According to r2SCAN, the V_O-Si_Hf complex in monoclinic hafnium(IV) oxide (P2₁/c, monoclinic) (on the O site with 3 Hf neighbours at a mean 2.08 Å, net spin 0 μB at charge -2 and 1 μB at charge -3, in a metastable form at charge -3) (remark: a lower electronic state was found; it has rearranged away from the named sites; one charge is never the lowest (negative U); such energies were too low in their lab check) has a vertical photoionization energy for electron emission from charge state -3 of 1.00 eV. At the HSE06-D3(BJ)//r2SCAN+rVV10 level, the etch step (*O)3Si(OH) + HF(g) + NH3(g) → (*O)3SiF + H2O(g) + NH3(g) (HF replacing OH, with NH3 as the proton's relay) on amorphous SiO₂ terminated by -OSi(CH₃)₃ at 2.1 nm⁻² and -OH at 2.1 nm⁻² (at the Si that starts bonded to O at 1.60, O at 1.61, O at 1.62 and O at 1.65 Å, whose 1.62 Å bond breaks, 1.45 nm² cell) (remark: one patch of a glass that a learned potential made; one site of one small amorphous model) shows a calculated pre-reaction bandgap of the thin slab with surface states of 6.50 eV, a position of the slab's highest filled level prior to reaction, with the vacuum level set to zero of -7.68 eV, a slab conduction band minimum (CBM) including surface states, relative to vacuum, before reaction of -1.18 eV, a calculated thin-slab band gap including surface states after the reaction step and removal of any gaseous product of 6.45 eV, a highest occupied eigenvalue of the reacted slab, referenced to the vacuum level, with no gas-phase products present of -7.50 eV and a bottom of the slab's unoccupied states relative to vacuum at the end of the step, with any evolved gas removed of -1.04 eV.